interstitial hydrogen in amorphous InGaZnO4, charge -1, with H bonded to Ga at 1.57 Å, and 2.39 Å from the nearest O | r2SCAN (remark: a learned potential made the glass; this method's wavenumbers just missed their lab check) | highest-frequency H vibrational mode (harmonic) 1862 cm-1 | Bader charge on H -0.44 e
interstitial hydrogen in amorphous Ga2O3, charge -1, with H bonded to Ga at 1.58 Å, and 2.46 Å from the nearest O | r2SCAN (remark: a learned potential made the glass; this method's wavenumbers just missed their lab check) | highest-frequency H vibrational mode (harmonic) 1853 cm-1 | Bader charge on H -0.42 e
H_i in a-In-Ga-Zn-O (In:Ga:Zn = 2:3:1), charge -1, with H bonded to Ga at 1.87 Å, In at 1.95 Å, and 2.40 Å from the nearest O | r2SCAN (remark: a learned potential made the glass; this method's wavenumbers just missed their lab check) | highest-frequency H vibrational mode (harmonic) 1245 cm-1 | Bader charge on H -0.50 e
O vacancy holding one H in amorphous In-W oxide (In:W = 14:1), charge -1, with H bonded to In at 1.99 Å, In at 2.00 Å, and 2.50 Å from the nearest O | r2SCAN (remark: a learned potential made the glass; this method's wavenumbers just missed their lab check) | highest-frequency H vibrational mode (harmonic) 1166 cm-1 | Bader charge on H -0.51 e
H_i in a-In-Ga-Zn-O (In:Ga:Zn = 2:1:1), charge -1, with H bonded to In at 1.79 Å, Zn at 1.95 Å, and 2.47 Å from the nearest O | r2SCAN (remark: a learned potential made the glass; this method's wavenumbers just missed their lab check) | highest-frequency H vibrational mode (harmonic) 1654 cm-1 | Bader charge on H -0.42 e
O vacancy holding one H in amorphous In-Ga oxide (In:Ga = 1:5), charge -1, with H bonded to Ga at 1.58 Å, Ga at 2.08 Å, and 2.45 Å from the nearest O | r2SCAN (remark: a learned potential made the glass; this method's wavenumbers just missed their lab check) | highest-frequency H vibrational mode (harmonic) 1745 cm-1 | Bader charge on H -0.45 e
H_i in a-In-Ga-Zn-O (In:Ga:Zn = 1:3:2), charge -1, with H bonded to Zn at 1.66 Å, In at 1.97 Å, and 2.61 Å from the nearest O | r2SCAN (remark: a learned potential made the glass; this method's wavenumbers just missed their lab check) | highest-frequency H vibrational mode (harmonic) 1571 cm-1 | Bader charge on H -0.47 e
an O vacancy holding one H in amorphous In-Ga-Zn oxide (In:Ga:Zn = 1:4:1), charge +1, with H bonded to Ga at 1.74 Å, Ga at 1.76 Å, and 2.68 Å from the nearest O | r2SCAN (remark: a learned potential made the glass; this method's wavenumbers just missed their lab check) | highest-frequency H vibrational mode (harmonic) 1439 cm-1 | Bader charge on H -0.48 e
interstitial H in amorphous In-Ga-Zn oxide (In:Ga:Zn = 2:1:3), charge -1, with H bonded to Zn at 1.64 Å, Zn at 1.69 Å, and 2.69 Å from the nearest O | r2SCAN (remark: a learned potential made the glass; this method's wavenumbers just missed their lab check) | highest-frequency H vibrational mode (harmonic) 1461 cm-1 | Bader charge on H -0.40 e
O vacancy holding one H in amorphous In-Zn oxide (In:Zn = 1:3), charge +1, with H bonded to Zn at 1.76 Å, Zn at 1.78 Å, In at 2.34 Å, and 2.77 Å from the nearest O | r2SCAN (remark: a learned potential made the glass; this method's wavenumbers just missed their lab check) | highest-frequency H vibrational mode (harmonic) 1220 cm-1 | Bader charge on H -0.49 e
O vacancy filled by one H in amorphous In-Ga-Zn oxide, In:Ga:Zn atomic ratio 10:1:1, charge -1, with H bonded to In at 1.86 Å, In at 1.94 Å, and 2.80 Å from the nearest O | r2SCAN (remark: a learned potential made the glass; this method's wavenumbers just missed their lab check) | highest-frequency H vibrational mode (harmonic) 1523 cm-1 | Bader charge on H -0.47 e
O vacancy filled by one H in amorphous In-Ga-Zn oxide, In:Ga:Zn atomic ratio 1:2:1, charge +1, with H bonded to Ga at 1.61 Å, and 2.64 Å from the nearest O | r2SCAN (remark: a learned potential made the glass; this method's wavenumbers just missed their lab check) | highest-frequency H vibrational mode (harmonic) 1652 cm-1 | Bader charge on H -0.47 e
one H atom captured by and sitting in an O vacancy of amorphous In2O3, charge +1, with H bonded to In at 1.80 Å, and 2.62 Å from the nearest O | r2SCAN (remark: a learned potential made the glass; this method's wavenumbers just missed their lab check) | highest-frequency H vibrational mode (harmonic) 1524 cm-1 | Bader charge on H -0.45 e
H_i defect in amorphous In-Ga oxide, cation ratio In:Ga = 1:2, charge -1, with H bonded to Ga at 1.56 Å, and 2.42 Å from the nearest O | r2SCAN (remark: a learned potential made the glass; this method's wavenumbers just missed their lab check) | highest-frequency H vibrational mode (harmonic) 1915 cm-1 | Bader charge on H -0.44 e
H_i defect in amorphous In-Zn oxide, cation ratio In:Zn = 1:1, charge -1, with H bonded to In at 1.80 Å, and 2.74 Å from the nearest O | r2SCAN (remark: a learned potential made the glass; this method's wavenumbers just missed their lab check) | highest-frequency H vibrational mode (harmonic) 1476 cm-1 | Bader charge on H -0.42 e
H_i in a-In-Ga-Zn-O (In:Ga:Zn = 2:1:2), charge -1, with H bonded to Zn at 1.70 Å, In at 1.81 Å, In at 2.44 Å, and 2.39 Å from the nearest O | r2SCAN (remark: a learned potential made the glass; this method's wavenumbers just missed their lab check) | highest-frequency H vibrational mode (harmonic) 1686 cm-1 | Bader charge on H -0.44 e
O vacancy filled by one H in amorphous In-Ga-Zn oxide, In:Ga:Zn atomic ratio 1:3:6, charge -1, with H bonded to Zn at 1.67 Å, Zn at 1.70 Å, and 2.58 Å from the nearest O | r2SCAN (remark: a learned potential made the glass; this method's wavenumbers just missed their lab check) | highest-frequency H vibrational mode (harmonic) 1550 cm-1 | Bader charge on H -0.46 e
interstitial H in amorphous In-Ga-Zn oxide (In:Ga:Zn = 3:2:1), charge -1, with H bonded to In at 1.85 Å, In at 2.13 Å, and 2.65 Å from the nearest O | r2SCAN (remark: a learned potential made the glass; this method's wavenumbers just missed their lab check) | highest-frequency H vibrational mode (harmonic) 1391 cm-1 | Bader charge on H -0.45 e
O vacancy holding one H in amorphous Ga-Zn oxide (Ga:Zn = 2:1), charge -1, with H bonded to Ga at 1.61 Å, Ga at 1.75 Å, and 2.57 Å from the nearest O | r2SCAN (remark: a learned potential made the glass; this method's wavenumbers just missed their lab check) | highest-frequency H vibrational mode (harmonic) 1884 cm-1 | Bader charge on H -0.47 e
H_i in a-In-Ga-Zn-O (In:Ga:Zn = 3:1:1), charge -1, with H bonded to Ga at 1.67 Å, In at 1.79 Å, and 2.35 Å from the nearest O | r2SCAN (remark: a learned potential made the glass; this method's wavenumbers just missed their lab check) | highest-frequency H vibrational mode (harmonic) 2007 cm-1 | Bader charge on H -0.46 e
H_i defect in amorphous In-Zn oxide, cation ratio In:Zn = 1:2, charge -1, with H bonded to Zn at 1.60 Å, In at 2.19 Å, and 2.52 Å from the nearest O | r2SCAN (remark: a learned potential made the glass; this method's wavenumbers just missed their lab check) | highest-frequency H vibrational mode (harmonic) 1627 cm-1 | Bader charge on H -0.44 e
H_i defect in amorphous In-Ga oxide, cation ratio In:Ga = 2:1, charge -1, with H bonded to Ga at 1.68 Å, In at 1.90 Å, and 2.30 Å from the nearest O | r2SCAN (remark: a learned potential made the glass; this method's wavenumbers just missed their lab check) | highest-frequency H vibrational mode (harmonic) 1508 cm-1 | Bader charge on H -0.40 e
H_i defect in amorphous Ga-Zn oxide, cation ratio Ga:Zn = 1:5, charge -1, with H bonded to Zn at 1.62 Å, Zn at 1.73 Å, and 2.53 Å from the nearest O | r2SCAN (remark: a learned potential made the glass; this method's wavenumbers just missed their lab check) | highest-frequency H vibrational mode (harmonic) 1546 cm-1 | Bader charge on H -0.39 e
H_i in a-In-Ga-Zn-O (In:Ga:Zn = 5:1:3), charge -1, with H bonded to Zn at 1.68 Å, In at 1.74 Å, and 2.44 Å from the nearest O | r2SCAN (remark: a learned potential made the glass; this method's wavenumbers just missed their lab check) | highest-frequency H vibrational mode (harmonic) 1974 cm-1 | Bader charge on H -0.40 e